First-principles data

Al(C₂H₅)₂F dissociation into Al(C₂H₅)₂ and F on NiAl(110) by non-spin-polarized r²SCAN+rVV10//rev-vdW-DF2 in VASP (remark: the same calculation in rev-vdW-DF2 missed its lab check; these minima needn't be the lowest) -> forward barrier from the local minimum just before the transition state 0.565 eV, reverse barrier from the local minimum just after the transition state 0.012 eV
the reaction Ta(CH3O)2* → Ta(CH3O)* + CH3O* on Al3Ta(110) by non-spin-polarized r²SCAN+rVV10//rev-vdW-DF2 in VASP (remark: the same calculation in rev-vdW-DF2 missed its lab check; these minima needn't be the lowest) -> forward barrier from the local minimum just before the transition state 0.075 eV, reverse barrier from the local minimum just after the transition state 0.112 eV
reaction CCHCHCHCC* → CCHCHCHC* + C* on Al3Sc(111) by non-spin-polarized r²SCAN+rVV10//rev-vdW-DF2 (remark: the same calculation in rev-vdW-DF2 missed its lab check; these minima needn't be the lowest) -> forward barrier from the local minimum just before the transition state 0.675 eV, reverse barrier from the local minimum just after the transition state 0.378 eV
reaction TaI* → Ta* + I* on TaSi2(10-12) by non-spin-polarized r²SCAN+rVV10//rev-vdW-DF2 (remark: the same calculation in rev-vdW-DF2 missed its lab check; these minima needn't be the lowest) -> forward barrier from the local minimum just before the transition state 0.943 eV, reverse barrier from the local minimum just after the transition state 0.069 eV
SiHI dissociation into SiH and I on NiSi(111) by non-spin-polarized r²SCAN+rVV10//rev-vdW-DF2 (remark: the same calculation in rev-vdW-DF2 missed its lab check; these minima needn't be the lowest) -> forward barrier from the local minimum just before the transition state 0.283 eV, reverse barrier from the local minimum just after the transition state 0.915 eV
the reaction Al(C2H5)Cl* → Al(C2H5)* + Cl* on RhAl(110) by non-spin-polarized r²SCAN+rVV10//rev-vdW-DF2 in VASP (remark: the same calculation in rev-vdW-DF2 missed its lab check; these minima needn't be the lowest) -> forward barrier from the local minimum just before the transition state 0.042 eV, reverse barrier from the local minimum just after the transition state 0.166 eV
reaction Pt(MeCp)(CH3)2* → Pt(CH3)2* + (MeCp)* on PtSi(011) by non-spin-polarized r²SCAN+rVV10//rev-vdW-DF2 in VASP (remark: the same calculation in rev-vdW-DF2 missed its lab check; these minima needn't be the lowest) -> forward barrier from the local minimum just before the transition state 0.029 eV, reverse barrier from the local minimum just after the transition state 1.160 eV
Al(C₂H₅)F dissociation into Al(C₂H₅) and F on RuAl(100) by non-spin-polarized r²SCAN+rVV10//rev-vdW-DF2 (remark: the same calculation in rev-vdW-DF2 missed its lab check; these minima needn't be the lowest) -> forward barrier from the local minimum just before the transition state 0.751 eV, reverse barrier from the local minimum just after the transition state 0.259 eV